First-principles data

According to DFT-HSE06, SrCeO3 [P3m1] has a calculated band gap E_g of 3.45 eV.